First-principles data

Q: What does r²SCAN give for LaZrSbO6 in P312?
A: The net spin moment is 0.00 Bohr magnetons per atom.